DFT results

Crystal  Space group  Case  Method  Remark  Result
V2IrC  P6_3/mmc  neutral O at an interstitial site, supercell of 32 atoms  LDA  -  density of states within about 0.4 eV of the Fermi level 0.634 states/eV per atom
Ta2TiCr3P3  Amm2  -  HSE12s  -  density of states within about 0.4 eV of the Fermi level 0.202 states/eV per atom
IrNi2Ge  P4/mmm  -  HISS  -  density of states within about 0.4 eV of the Fermi level 0.377 states/eV per atom
YPt6Ga  P4/mmm  Cu substituting for Pt (next to 2 Ga, 8 Pt and 2 Y), 1 in 24  PBEsol  -  density of states within about 0.4 eV of the Fermi level 0.543 states/eV per atom
BaIrPdIn2  P4/nmm  neutral Ir interstitial, supercell of 30 atoms  HSE06  -  density of states within about 0.4 eV of the Fermi level 0.431 states/eV per atom
C54 TiSi2  Fddd  Bi-for-Ti substitution, 1 in every 12 substituted  PBEsol  -  density of states within about 0.4 eV of the Fermi level 0.399 states/eV per atom
Y5Ir2  P-1  -  HSE06  -  density of states within about 0.4 eV of the Fermi level 0.759 states/eV per atom
Cr3Si-type Mo3Sn  -  La-for-Mo substitution, 4.17% La-doped  HSE06  -  density of states within about 0.4 eV of the Fermi level 0.454 states/eV per atom
Y2RhNi3Ga4  C222  -  LDA  -  density of states within about 0.4 eV of the Fermi level 0.623 states/eV per atom
Pt3Se4  R-3m  neutral Pt vacancy (next to 6 Se), 28-atom cell  rVV10  -  density of states within about 0.4 eV of the Fermi level 0.509 states/eV per atom
TiNb12Al3  Pmmm  -  vdW-DF3-opt2  -  density of states within about 0.4 eV of the Fermi level 1.153 states/eV per atom
HfZrSn2Se8  P-1  -  r2SCAN+D3(BJ)  -  density of states within about 0.4 eV of the Fermi level 0.236 states/eV per atom; shear modulus (Hill average) 16.47 GPa; Young's modulus (Hill average) 42.07 GPa; energy of mixing from HfSnSe4 and ZrSnSe4 in the P-1 structure 0.136 meV/atom; Poisson's ratio (Hill average) 0.277
Ti2WCu  P4/mmm  neutral W monovacancy, supercell of 32 atoms  r2SCAN+D3(BJ)-ATM  -  density of states within about 0.4 eV of the Fermi level 0.991 states/eV per atom
Ti3Ag2  I4/mmm  -  PBEsol  -  density of states within about 0.4 eV of the Fermi level 1.096 states/eV per atom
Nb3In  Pm-3n  Ti-for-Nb substitution, 1 in every 24 substituted  BLYP  doubtful: the cells may differ in a second way, such as a distortion that only some of them made, so their differences needn't come from the stated change  density of states within about 0.4 eV of the Fermi level 1.271 states/eV per atom
LaZr2Ir2  I4/mmm  neutral La on the Zr site, supercell of 25 atoms  HSE06  -  density of states within about 0.4 eV of the Fermi level 0.640 states/eV per atom
Mo12IrNiAl2  Pmm2  neutral Al monovacancy (site 1 of 2), supercell of 32 atoms  r2SCAN  doubtful: the average over energy may be far from the value at the Fermi level itself, and can even change the other way  density of states within about 0.4 eV of the Fermi level 0.836 states/eV per atom
HfZrTiN3  P-6m2  Ta substituting for Hf (site 1 of 2), 1 in 8  HSE06  -  density of states within about 0.4 eV of the Fermi level 0.219 states/eV per atom
BaCu2AgIn  I4mm  -  SCAN+rVV10  -  density of states within about 0.4 eV of the Fermi level 0.434 states/eV per atom
SrIr4Zn8  C2/m  neutral N at an interstitial site, supercell of 26 atoms  BLYP  -  density of states within about 0.4 eV of the Fermi level 0.388 states/eV per atom
Cu8P  I4/mmm  -  vdW-DF  -  density of states within about 0.4 eV of the Fermi level 0.302 states/eV per atom
Ta3MoS7Se  R3m  -  HSEsol  -  density of states within about 0.4 eV of the Fermi level 0.435 states/eV per atom
In3N2P  P3m1  Si-for-In substitution (site 3 of 6), 1 in every 18 substituted  HSE06  -  density of states within about 0.4 eV of the Fermi level 0.045 states/eV per atom
Mg2Au  Pnma  neutral Mg monovacancy (site 1 of 2), supercell of 24 atoms  HSE06  -  density of states within about 0.4 eV of the Fermi level 0.295 states/eV per atom